{"compound": "ZnTe", "system": "[110], [001] shear strain component = +3%", "method": "bond-order (force field)", "elastic strain energy [meV atom⁻¹]": 2.024, "σ_shear [GPa]": 0.785}